Relaxed structures from a DFT study of Si on Hf's site near the interface of Hf0.5Zr0.5O2/SiO2 on Si(001)

They can include metastable forms and reference structures, such as a clean host or a free molecule. Learned potentials proposed many of the starting structures, and made any amorphous part.

A periodic cell (H4Hf16O130Si123Zr16, charge -1, net moment 1 μB), relaxed in HSE06:
289
Lattice="10.8885 0 0 0 10.8885 0 1.0861 -0.355 38.0228" pbc="T T T"
O 2.879 2.688 0.156
O 8.343 8.074 0.218
Si 4.05 3.816 0.326
Si 9.484 9.227 0.305
Si 2.027 7.015 0.414
Si 1.624 1.69 0.452
Si 7.231 6.934 0.537
Si 4.123 9.347 0.462
Si 7.53 1.765 0.613
Si 9.197 3.536 0.657
Si 0.265 8.112 1.58
Si 2.851 0.017 1.652
Si 5.692 2.749 1.689
Si 8.504 10.87 1.746
Si 3.048 5.426 1.754
Si 8.332 5.351 1.839
Si 5.658 8.156 1.777
Si 0.129 2.724 1.882
Si 4.291 1.349 3.012
Si 9.807 6.763 3.034
Si 1.548 9.502 3.033
Si 1.58 4.124 3.104
Si 7.056 9.539 3.08
Si 9.806 1.258 3.223
Si 6.941 4.076 3.193
Si 4.363 6.77 3.162
Si 5.652 -0.001 4.407
Si 2.95 2.711 4.403
Si 8.428 8.136 4.395
Si 2.933 8.162 4.406
Si 8.37 2.678 4.45
Si 0.236 5.461 4.466
Si 0.279 10.806 4.521
Si 5.664 5.44 4.564
Si 1.628 1.346 5.812
Si 7.005 1.341 5.798
Si 4.272 4.053 5.829
Si 9.749 4.063 5.79
Si 1.59 6.822 5.802
Si 7.08 6.812 5.829
Si 4.304 9.518 5.782
Si 9.756 9.469 5.82
Si 8.384 -0.022 7.116
Si 0.233 2.707 7.136
Si 5.664 2.705 7.148
Si 2.93 5.45 7.141
Si 5.682 8.171 7.143
Si 2.975 -0.006 7.171
Si 8.417 5.425 7.171
Si 0.23 8.134 7.175
Si 9.736 1.343 8.477
Si 4.335 1.361 8.533
Si 1.579 4.096 8.493
Si 7.025 4.061 8.506
Si 4.311 6.793 8.494
Si 9.765 6.786 8.545
Si 1.594 9.506 8.509
Si 7.046 9.533 8.504
Si 11.08 -0.033 9.817
Si 8.377 2.688 9.848
Si 2.974 2.772 9.827
Si 5.666 5.431 9.845
Si 5.711 0.005 9.865
Si 11.123 5.424 9.88
Si 2.976 8.161 9.856
Si 8.388 8.169 9.86
Si 1.586 1.365 11.064
Si 9.718 4.063 11.192
Si 1.611 6.801 11.216
Si 7.001 6.814 11.194
Si 4.371 9.519 11.2
Si 9.729 9.528 11.249
Si 7.047 1.344 11.275
Si 4.333 4.098 11.259
Si 2.982 0.072 12.394
Si 11.106 2.643 12.428
Si 8.358 5.463 12.516
Si 5.69 2.722 12.626
Si 2.996 5.507 12.606
Si 5.696 8.165 12.618
Si 11.133 8.166 12.554
Si 8.355 -0.052 12.67
Si 1.58 4.022 13.725
Si 1.679 9.596 13.747
Si 4.298 1.308 13.911
Si 9.8 1.321 13.903
Si 9.743 6.804 13.883
Si 7.022 4.147 13.961
Si 4.267 6.928 14.06
Si 7.029 9.465 14.121
Si 10.955 5.183 15.02
Si 2.654 2.483 15.094
Si 8.734 3.006 15.098
Si 0.556 0.175 15.151
Si 3.309 8.81 15.228
Si 5.136 10.402 15.2
Si 5.873 5.761 15.298
Si 8.257 7.827 15.416
O 1.573 1.369 15.593
O 9.857 4.091 15.628
O 7.08 6.756 15.77
H 0.843 5.821 16.107
O 8.108 2.277 16.421
O 3.095 3.17 16.506
H 5.419 -0.058 16.601
O 11.209 10.275 16.582
O 5.152 5.354 16.711
O 2.566 8.781 16.737
O 8.959 8.095 16.895
Si 1.305 9.415 17.554
Si 7.858 2.734 17.936
O 10.073 5.904 17.916
Si 2.584 3.356 18.023
O 6.462 3.538 18.012
O 1.07 3.979 18.053
Si 5.308 4.657 18.145
Si 9.845 7.492 18.113
O 11.28 8.232 18.175
O 9.216 3.482 18.445
Si 10.499 4.491 18.588
O 3.82 4.219 18.654
O 7.551 1.42 18.797
O 2.563 1.955 18.826
O 1.869 10.319 18.792
O 5.911 5.624 19.304
O 9.087 7.685 19.562
Si 1.831 0.8 19.655
O 11.171 1.24 19.908
O 6.487 10.192 19.962
Si 7.341 0.667 20.184
O 10.683 4.735 20.17
O 8.847 0.302 20.683
Si 6.33 5.298 20.834
O 2.492 0.63 21.127
Si 10.17 1.063 21.14
O 7.794 4.701 21.134
Si 9.315 7.974 21.136
Hf 6.07 8.854 21.32
O 6.738 1.554 21.395
O 10.463 8.993 21.438
O 5.239 4.281 21.497
O 6.279 6.774 21.527
O 3.537 6.201 21.686
Zr 9.709 4.554 21.807
O 7.973 8.514 21.906
O 9.898 2.468 21.976
O 2.658 3.675 22.11
O 9.475 6.648 22.114
O 4.188 8.728 22.105
Si 3.858 4.698 22.208
O 1.65 7.919 22.202
O 10.796 0.305 22.429
Si 3.14 7.53 22.485
Si 2.707 0.79 22.733
O 6.196 10.058 22.837
O 4.314 0.817 23.007
Zr 11.445 9.279 23.146
O 11.235 4.817 23.185
Hf 6.424 1.098 23.277
Zr 7.601 6.812 23.352
O 2.381 10.205 23.441
O 1.689 1.829 23.507
O 6.407 5.251 23.83
O 3.839 4.836 23.878
Hf 10.335 1.617 23.998
O 8.806 4.932 23.951
O 8.261 1.966 24.128
Hf 1.919 3.871 24.052
O 3.386 7.447 24.129
O 5.974 7.813 24.203
Zr 4.49 9.711 24.18
O 5.768 2.482 24.569
Zr 10.448 6.047 24.748
O 11.44 7.9 24.685
O 10.611 -0.161 24.833
O 8.791 7.497 24.827
Zr 7.352 3.793 24.946
Hf 5.043 6.172 25.046
O 6.151 -0.186 25.158
O 11.085 3.055 25.213
O 3.68 0.572 25.429
O 1.436 5.58 25.411
O 2.7 3.122 25.899
Hf 2.153 7.439 25.999
O 3.735 8.945 26.039
O 5.527 4.307 26.077
Zr 4.498 2.424 26.179
O 6.796 6.293 26.376
O 9.838 6.004 26.65
O 3.754 6.251 26.598
O 8.636 9.705 26.647
Hf 8.368 7.545 26.843
O 7.87 3.601 26.885
Hf 10.527 10.492 26.86
O 1.464 0.846 27.036
O 1.263 9.169 26.956
Zr 6.777 10.479 26.994
O 9.96 1.528 27.079
Hf 0.926 2.764 27.142
Zr 3.044 10.525 27.053
O 4.884 0.786 27.536
O 6.534 8.644 27.695
Zr 6.496 4.88 27.902
O 1.805 6.882 28.087
O 7.375 1.069 28.216
O 4.985 3.317 28.228
O 10.399 3.929 28.226
O 9.955 7.889 28.182
Hf 8.881 2.527 28.43
O 2.3 3.74 28.363
Zr 3.237 5.54 28.512
O 8.057 6.079 28.596
Hf 9.992 5.862 28.846
O 5.175 6.264 28.934
O 2.766 9.656 29.04
O 10.599 10.35 28.952
Zr 11.684 8.532 29.091
Zr 5.698 1.75 29.314
O 0.914 1.895 29.515
O 7.276 3.426 29.471
Hf 5.785 8.182 29.531
O 5.479 10.363 29.746
O 3.781 1.446 29.975
O 11.107 6.92 30.233
O 9.236 1.866 30.326
Hf 2.402 2.933 30.285
O 2.928 5.068 30.417
O 7.39 8.09 30.52
Hf 3.663 10.315 30.634
Zr 10.89 0.495 30.686
O 9.589 4.632 30.825
O 4.44 8.405 31.011
O 11.731 9.356 31.006
O 5.862 2.501 31.347
Zr 7.938 3.235 31.487
O 2.011 0.812 31.697
O 1.103 3.674 31.737
O 3.534 3.36 32.149
Si 10.617 4.469 32.053
Si 7.743 8.379 32.07
O 7.117 4.941 32.183
O 9.202 7.828 32.329
Hf 11.187 7.839 32.265
O 9.904 0.154 32.409
O 2.43 7.193 32.372
O 7.517 9.944 32.375
Si 4.856 2.587 32.628
Zr 2.542 5.163 32.563
O 7.81 1.702 32.712
O 11.262 5.784 32.715
O 3.275 9.817 32.794
O 6.544 7.594 32.924
Si 8.421 0.25 33.03
O 4.298 1.102 32.996
Si 2.792 0.452 33.094
O 4.78 5.939 33.064
Hf 4.093 7.924 33.096
O 9.818 3.562 33.166
Si 6.425 5.93 33.226
O 5.447 3.306 33.962
O 11.212 8.694 34.05
O 1.967 0.749 34.411
O 2.475 5.206 34.511
O 8.239 0.052 34.641
O 7.228 5.803 34.631
Si 10.024 3.404 34.833
O 3.443 7.604 34.935
O 11.545 2.844 35.176
O 8.826 2.469 35.332
O 3.508 2.514 35.429
O 9.668 4.873 35.385
O 9.292 7.427 35.356
Si 5.13 2.783 35.497
Si 10.779 8.114 35.486
O 6.224 1.566 35.624
Si 1.988 1.912 35.557
Si 8.525 6.023 35.603
Si 2.472 6.441 35.563
Si 7.831 1.229 35.676
O 11.851 6.955 35.826
O 5.452 3.784 36.736
O 10.835 9.188 36.723
O 1.906 1.221 37.012
O 2.895 5.875 37.017
O 7.907 5.958 37.095
O 8.183 0.783 37.169
H 10.742 3.591 37.335
H 5.852 9.562 37.269
O 4.127 7.862 37.996

A periodic cell (H8Hf33O260Si245Zr32), relaxed in HSE06:
578
Lattice="10.8885 10.8885 0 -10.8885 10.8885 0 1.0861 -0.355 38.0228" pbc="T T T"
O -2.555 8.107 0.228
O -8.022 13.607 0.169
O 2.863 13.605 0.162
O -2.558 18.991 0.22
Si -1.413 9.259 0.279
Si -6.848 14.733 0.304
Si 4.036 14.733 0.297
Si -1.418 20.145 0.272
Si 1.608 1.719 0.43
Si 2.021 7.047 0.38
Si -6.776 9.374 0.436
Si 4.119 9.386 0.441
Si 1.603 12.607 0.424
Si 2.01 17.929 0.386
Si -3.668 6.963 0.515
Si -3.675 17.85 0.506
Si -1.7 3.566 0.628
Si -3.372 12.679 0.585
Si 7.513 12.679 0.585
Si -1.7 14.456 0.628
Si 0.258 8.14 1.556
Si -8.048 10.933 1.631
Si 2.839 10.938 1.633
Si 0.253 19.03 1.557
Si 3.035 5.456 1.73
Si -2.397 10.898 1.725
Si 8.49 10.898 1.722
Si -5.205 13.662 1.672
Si 5.68 13.666 1.669
Si 3.033 16.341 1.73
Si -2.562 5.378 1.817
Si -5.243 8.184 1.756
Si 5.647 8.185 1.757
Si -2.568 16.266 1.814
Si 0.113 2.755 1.864
Si 0.113 13.642 1.863
Si -1.087 6.789 3.007
Si -9.351 9.528 3.007
Si 1.539 9.528 3.009
Si -6.607 12.26 2.987
Si 4.281 12.264 2.988
Si -1.092 17.677 3.006
Si 1.569 4.153 3.078
Si -6.538 6.794 3.135
Si 4.351 6.796 3.137
Si -3.845 9.565 3.055
Si 7.044 9.565 3.056
Si 1.569 15.038 3.079
Si -1.096 1.286 3.198
Si -3.955 4.103 3.168
Si -1.095 12.175 3.2
Si -3.954 14.99 3.169
Si -2.529 2.704 4.442
Si -7.966 8.186 4.392
Si -2.471 8.16 4.377
Si 2.922 8.187 4.395
Si -5.247 10.911 4.391
Si 5.641 10.912 4.391
Si -7.949 13.623 4.384
Si -2.529 13.591 4.445
Si 2.94 13.623 4.389
Si 0.224 16.372 4.448
Si -2.472 19.049 4.379
Si -5.235 5.464 4.545
Si 0.225 5.485 4.45
Si -10.622 10.832 4.502
Si 0.266 10.831 4.504
Si -5.236 16.351 4.545
Si -1.146 4.088 5.779
Si 4.261 4.077 5.81
Si -3.82 6.832 5.81
Si 1.578 6.841 5.789
Si -6.592 9.54 5.766
Si -1.143 9.492 5.803
Si 4.296 9.541 5.768
Si -3.897 12.247 5.787
Si -9.272 12.257 5.793
Si 1.616 12.255 5.795
Si 6.993 12.25 5.785
Si -1.146 14.976 5.779
Si 4.264 14.967 5.812
Si -3.821 17.721 5.81
Si 1.579 17.73 5.785
Si -1.141 20.383 5.801
Si 0.225 2.727 7.136
Si 2.919 5.468 7.143
Si -5.215 8.19 7.142
Si 5.672 8.19 7.143
Si -2.516 10.882 7.121
Si 8.375 10.886 7.117
Si -5.24 13.614 7.146
Si 0.224 13.614 7.138
Si 5.653 13.617 7.148
Si 2.922 16.36 7.141
Si -2.483 5.447 7.171
Si 0.217 8.155 7.174
Si -7.924 10.905 7.165
Si 2.963 10.904 7.168
Si -2.485 16.334 7.169
Si 0.22 19.045 7.17
Si -1.159 1.361 8.478
Si -3.871 4.082 8.507
Si 1.57 4.112 8.498
Si -6.581 6.81 8.494
Si -1.134 6.804 8.547
Si 4.304 6.809 8.493
Si -9.303 9.527 8.502
Si -3.852 9.545 8.511
Si 1.581 9.527 8.506
Si 7.037 9.551 8.503
Si -1.162 12.247 8.479
Si -6.564 12.267 8.531
Si 4.325 12.27 8.528
Si -3.878 14.968 8.502
Si 1.572 15.004 8.493
Si -1.133 17.695 8.538
Si 2.963 2.783 9.847
Si 0.18 10.869 9.834
Si 11.074 10.87 9.829
Si 2.966 13.678 9.841
Si -2.519 2.708 9.865
Si -5.226 5.449 9.865
Si 0.222 5.439 9.898
Si 5.656 5.445 9.861
Si -7.922 8.181 9.864
Si -2.511 8.177 9.888
Si 2.963 8.178 9.865
Si 8.379 8.183 9.875
Si -5.186 10.911 9.878
Si 5.705 10.916 9.874
Si -2.529 13.594 9.858
Si 0.223 16.332 9.888
Si 1.578 1.371 11.084
Si 1.573 12.273 11.074
Si -1.178 4.076 11.217
Si -3.889 6.816 11.229
Si 1.6 6.816 11.229
Si 6.992 6.827 11.207
Si -6.522 9.532 11.21
Si 4.362 9.54 11.2
Si -1.191 14.975 11.194
Si 1.599 17.71 11.221
Si 4.325 4.109 11.277
Si -1.169 9.539 11.272
Si 9.723 9.542 11.259
Si -3.851 12.247 11.292
Si 7.039 12.252 11.29
Si 4.329 15.003 11.274
Si -7.913 10.963 12.422
Si 2.975 10.981 12.405
Si 0.191 13.552 12.434
Si 0.209 2.647 12.459
Si -2.539 5.459 12.579
Si 2.982 5.519 12.626
Si -5.193 8.183 12.646
Si 0.237 8.173 12.585
Si 5.688 8.187 12.629
Si -2.547 16.363 12.552
Si 2.982 16.415 12.614
Si 0.233 19.066 12.576
Si -2.544 10.852 12.703
Si 8.348 10.851 12.688
Si -5.205 13.62 12.659
Si 5.691 13.632 12.659
Si 1.579 4.025 13.744
Si 1.546 14.943 13.712
Si -9.216 9.595 13.77
Si 1.676 9.614 13.752
Si -1.135 6.802 13.927
Si -6.591 12.193 13.937
Si -1.093 12.226 13.923
Si 4.288 12.222 13.923
Si 9.797 12.202 13.931
Si -1.161 17.714 13.908
Si -3.877 15.039 14.002
Si 7.018 15.022 14.038
Si -6.63 6.939 14.066
Si 4.261 6.946 14.06
Si 7.018 9.486 14.132
Si -3.859 9.474 14.162
Si 0.053 16.095 15.049
Si 2.656 2.487 15.118
Si 0.07 5.165 15.064
Si 2.631 13.417 15.076
Si -2.159 13.896 15.147
Si 0.557 0.172 15.185
Si -2.153 2.964 15.18
Si 3.314 8.829 15.225
Si -5.764 10.401 15.243
Si 5.133 10.433 15.214
Si 0.565 11.086 15.165
Si -5.031 5.786 15.332
Si 5.856 5.782 15.319
Si -7.6 8.794 15.258
Si 8.241 7.853 15.446
Si -2.615 7.83 15.467
O 1.562 1.38 15.6
O 1.572 12.291 15.598
O -1.041 14.999 15.643
O -1.024 4.066 15.659
O -3.807 6.768 15.78
O 7.069 6.773 15.781
H 0.882 5.792 16.128
H 0.824 16.733 16.137
O 3.053 14.206 16.432
O 3.102 3.168 16.521
O -2.745 13.15 16.469
O 8.173 13.083 16.51
O 0.327 10.271 16.57
H -5.482 10.84 16.639
H 5.417 10.855 16.615
O 0.337 21.167 16.612
O 5.107 5.398 16.714
O -8.365 8.713 16.743
O 2.583 8.79 16.722
O 5.104 16.352 16.744
O -1.916 8.066 16.945
O -1.955 19.03 16.913
Si 1.321 9.417 17.547
Si 1.303 20.289 17.593
O 6.468 14.486 17.845
O -0.758 5.865 17.881
O -4.413 14.482 17.943
Si 7.835 13.635 17.989
Si -3.028 13.654 17.974
Si 2.56 14.31 17.968
O -0.872 16.857 17.992
Si 2.608 3.327 18.053
O 1.075 3.905 18.091
Si 5.302 4.682 18.143
Si -0.984 7.446 18.132
O 0.438 8.206 18.146
O 1.059 14.958 18.057
Si 5.303 15.564 18.131
Si -1.111 18.447 18.179
O 0.337 19.168 18.244
O -1.694 3.495 18.497
O -1.667 14.409 18.463
Si -0.375 4.466 18.614
O 2.542 12.851 18.629
O 3.82 15.111 18.637
Si -0.402 15.438 18.632
O 3.826 4.225 18.661
O -8.928 10.287 18.787
O 1.875 10.328 18.765
O -8.217 12.807 18.836
O -3.391 12.382 18.865
O 7.392 12.462 18.979
O -4.945 5.566 19.327
O 5.907 5.644 19.295
O -1.669 7.59 19.606
Si 1.94 11.721 19.596
O -1.933 18.702 19.583
Si -8.958 11.652 19.667
O 0.388 1.22 19.863
O -4.29 10.156 19.955
O 6.499 10.193 19.996
O 0.429 12.199 19.989
O -0.199 4.759 20.182
Si -3.481 11.542 20.223
O -0.191 15.653 20.211
Si 7.397 11.525 20.28
O 8.966 11.135 20.479
O -1.931 11.254 20.619
Si -4.54 16.192 20.819
Si -4.605 5.259 20.878
O 2.814 11.599 20.942
O -8.328 11.452 21.143
Si 10.242 11.9 21.063
O -3.092 15.545 21.085
Si -1.494 7.901 21.185
Si -0.635 12.006 21.168
Si -1.737 18.958 21.174
O -3.106 4.811 21.27
Hf -4.81 8.782 21.254
Hf 5.943 8.901 21.348
O 6.333 6.791 21.496
O -0.485 9.047 21.521
O -4.094 12.34 21.484
O 5.222 15.067 21.481
O -5.618 15.161 21.482
O -0.497 19.839 21.506
O 3.348 5.984 21.649
O -4.793 6.699 21.591
O 6.977 12.239 21.655
O 3.352 16.846 21.719
Zr -1.142 4.483 21.831
O -2.947 8.297 21.815
Zr -1.202 15.466 21.835
O -0.933 2.421 21.871
O 4.088 8.437 21.959
O -6.71 8.547 22.029
O 7.847 8.692 22.015
O -0.98 13.394 22.016
O -1.618 17.571 22.057
O 2.75 3.439 22.152
Si 3.864 4.554 22.198
O -1.288 6.607 22.203
O 1.515 7.777 22.214
O 1.629 18.747 22.163
O 2.786 14.206 22.255
Si 3.862 15.401 22.27
Si 3 7.338 22.419
O 10.854 11.146 22.363
Si 3.094 18.265 22.442
O -0.018 11.251 22.457
O 5.411 10.373 22.639
O -4.678 9.928 22.788
Si -8.136 11.597 22.762
Hf 3.06 12.056 22.847
O -6.535 11.592 23.035
O 0.388 4.73 23.15
Zr 0.634 9.331 23.153
O 0.359 15.788 23.189
Zr 0.576 20.115 23.152
Zr -3.283 6.637 23.272
O 2.509 10.094 23.323
Zr 7.561 6.789 23.36
O -8.461 10.108 23.442
Hf -4.491 11.878 23.352
O 1.713 1.728 23.545
Hf 6.536 11.851 23.571
O 4.828 12.918 23.646
O 1.483 12.813 23.75
O -4.489 16.109 23.834
Hf -0.47 1.565 23.937
O 3.844 4.754 23.865
O -4.436 5.078 23.874
O 3.809 15.634 23.914
O -2.093 15.828 23.937
O -2.034 4.867 23.951
O 8.41 12.885 24.044
Hf 1.926 3.788 24.069
O 3.316 7.345 24.089
O 5.858 7.771 24.074
Zr -6.344 9.441 24.087
Hf -0.568 12.524 24.071
O 3.375 18.247 24.09
O -4.96 7.697 24.177
Zr 4.387 9.336 24.175
O -2.662 12.828 24.173
Hf 1.817 14.816 24.219
O -5.129 13.312 24.613
Zr -0.443 6.07 24.662
O 0.524 7.93 24.696
O 0.548 18.748 24.695
O -2.196 7.428 24.77
O -0.293 10.709 24.829
O 10.629 10.687 24.807
Zr -0.495 16.935 24.82
O -2.152 18.405 24.834
Zr -3.546 14.633 24.94
Hf 4.989 6.096 25.042
O 6.204 10.265 24.956
Hf 5.066 16.937 25.043
O -4.794 10.578 25.121
O 3.667 11.29 25.131
Zr 7.494 14.569 25.075
O 0.211 2.997 25.201
O 0.064 14.08 25.321
O 1.39 5.557 25.366
O -7.286 11.608 25.476
O 1.392 16.464 25.504
O 6.551 12.666 25.565
Zr 4.527 13.161 25.819
O 2.669 3.183 25.94
O 2.674 13.957 25.929
Hf 2.074 7.382 26.029
O -7.155 8.932 25.98
O 5.568 14.98 25.989
Hf 2.178 18.317 26.022
O 3.654 8.839 26.078
O -5.352 15.204 26.063
Zr -6.424 13.327 26.209
O -4.163 6.261 26.391
O 6.704 6.396 26.379
O -1.048 6.042 26.593
O 3.687 6.171 26.574
O -2.297 9.691 26.591
O 8.624 9.799 26.605
O 3.778 17.064 26.572
O -1.146 16.905 26.677
Hf -2.552 7.528 26.794
Hf -0.413 10.458 26.846
Zr 6.816 10.673 26.821
Hf 8.298 7.636 26.852
Hf 10.539 10.517 26.859
O 1.444 11.711 26.937
O -3.034 14.537 26.878
O 1.27 20.066 26.924
O -2.9 3.766 26.971
O 1.224 9.162 26.951
Zr -7.854 10.544 26.99
Zr -4.145 10.479 26.972
Zr 2.997 10.518 26.987
O 1.429 0.853 27.061
O -0.969 1.541 27.097
O -0.952 12.395 27.077
Hf 0.907 2.777 27.155
Hf 0.909 13.646 27.197
O 4.716 11.783 27.4
O -6.002 11.678 27.533
O 6.516 8.84 27.641
O -4.384 8.666 27.686
Zr -4.422 15.823 27.892
Zr 6.491 15.803 27.949
O 1.758 6.859 28.091
O -0.944 7.928 28.123
O 1.9 17.826 28.087
O -0.939 18.817 28.132
O -0.481 3.954 28.238
O -3.537 11.97 28.193
O 7.279 12.062 28.235
O -5.922 14.252 28.239
O -0.541 14.839 28.243
O 2.288 3.741 28.387
Hf -2.04 13.427 28.406
O 2.224 14.693 28.378
Zr 3.229 5.542 28.526
Hf 8.876 13.43 28.472
O 4.902 14.497 28.463
Zr 3.312 16.407 28.529
O -2.83 6.138 28.583
O -2.896 17.054 28.597
Hf -0.897 5.896 28.802
Hf -0.961 16.778 28.835
O -5.689 6.349 28.95
O 5.142 6.341 28.894
O -0.317 10.367 28.943
O 10.596 10.356 28.943
O -8.123 9.7 29.005
O 2.741 9.703 28.957
Zr 0.773 8.56 29.068
Zr 0.815 19.428 29.056
Zr -5.208 12.655 29.308
Zr 5.607 12.778 29.271
Hf 5.75 8.306 29.45
O 0.905 12.792 29.442
O 0.882 1.909 29.522
Hf -5.105 8.242 29.541
O -3.628 14.341 29.457
O 7.283 14.37 29.486
O 5.391 10.441 29.699
O -5.421 10.411 29.766
O -7.124 12.364 29.97
O 3.729 12.388 29.958
O 0.169 6.966 30.218
O 0.191 17.831 30.195
Hf 2.374 2.942 30.296
O -1.662 12.784 30.31
Hf 2.365 13.871 30.266
O 2.913 5.086 30.428
O 9.222 12.766 30.352
O 2.905 16.003 30.429
O -3.49 8.136 30.517
O 7.344 8.196 30.462
Hf -7.259 10.345 30.616
Hf 3.603 10.36 30.587
Zr -0.021 11.416 30.66
Zr 10.875 11.386 30.678
O -1.321 4.651 30.824
O -1.344 15.561 30.825
O -6.469 8.444 31.012
O 4.403 8.461 30.96
O 0.866 9.391 30.979
O 0.869 20.258 30.981
O -5.042 13.409 31.342
O 5.84 13.408 31.331
Zr 7.919 14.15 31.492
Zr -2.973 14.151 31.466
O 1.995 0.846 31.695
O 1.083 3.702 31.748
O 1.966 11.753 31.68
O 1.061 14.592 31.715
Si -0.292 4.502 32.047
Si 7.707 8.429 32.016
Si -0.305 15.395 32.039
Si -3.157 8.414 32.069
O 3.505 14.282 32.136
O 3.515 3.382 32.155
O -3.795 4.966 32.185
Hf 0.286 7.875 32.238
O -3.8 15.851 32.167
Hf 0.27 18.757 32.226
O 2.409 7.221 32.34
O -1.697 7.872 32.343
O -1.719 18.761 32.265
O -3.399 9.975 32.382
O 7.476 9.981 32.375
O 9.882 11.037 32.399
O -1.002 11.051 32.38
O 2.403 18.112 32.365
Zr 2.524 5.191 32.549
Zr 2.513 16.084 32.543
Si -6.048 13.5 32.619
Si 4.827 13.503 32.603
O 0.353 5.822 32.702
O -3.081 12.623 32.708
O 7.799 12.621 32.73
O 0.344 16.708 32.7
O -7.638 9.848 32.794
O 3.234 9.855 32.762
O -4.36 7.623 32.913
O 6.516 7.623 32.865
O 4.753 5.973 33.04
Hf 4.073 7.966 33.036
Si -2.479 11.166 33.013
Si 8.401 11.16 33.02
O -6.604 12.021 33.009
O 4.262 12.026 32.987
Hf -6.821 7.956 33.078
Si -8.11 11.37 33.089
Si 2.757 11.376 33.068
O 4.759 16.862 33.065
O -1.088 3.598 33.17
Si -4.485 5.964 33.216
Si 6.397 5.968 33.191
O -1.092 14.485 33.161
O 5.424 14.219 33.941
O 0.324 8.723 34.035
O -5.452 14.224 33.953
O 0.297 19.602 34.022
O 1.949 0.782 34.406
O 1.938 11.672 34.394
O 2.456 5.238 34.503
O 2.444 16.12 34.501
O -3.674 5.838 34.623
O -2.645 10.974 34.631
O 8.232 10.963 34.637
O -3.687 16.742 34.603
Si -0.88 3.436 34.825
Si -0.886 14.33 34.818
O 3.435 7.647 34.897
O 3.418 18.526 34.93
O 0.641 2.879 35.181
O 0.634 13.769 35.176
O -2.078 13.397 35.34
O 8.818 13.388 35.343
O -1.622 18.352 35.344
O 3.496 2.545 35.437
O -1.233 4.902 35.392
O -1.6 7.457 35.355
O 3.489 13.429 35.429
O -1.247 15.798 35.377
Si 1.973 1.947 35.542
Si 2.47 6.487 35.53
Si -0.112 8.145 35.464
Si 1.966 12.834 35.534
Si -5.77 13.697 35.478
Si 5.112 13.696 35.468
Si 2.446 17.361 35.539
Si -0.13 19.03 35.456
Si -2.375 6.056 35.584
O -4.677 12.481 35.619
O 6.209 12.485 35.614
Si -2.392 16.949 35.572
Si -3.069 12.148 35.655
Si 7.816 12.145 35.654
O 0.965 7.001 35.834
O 0.939 17.878 35.825
O -0.07 9.223 36.708
O -5.445 14.696 36.726
O 5.433 14.697 36.717
O -0.077 20.108 36.7
O 1.891 1.252 37.003
O 2.904 5.916 36.989
O 1.886 12.14 36.996
O 2.87 16.791 37.001
O -2.997 5.994 37.081
O -3.009 16.884 37.072
H -5.047 9.591 37.246
O -2.723 11.693 37.155
O 8.156 11.694 37.157
H -0.138 3.637 37.321
H 5.852 9.604 37.254
H -0.14 14.525 37.318
O -6.774 7.888 37.988
O 4.119 7.903 37.99
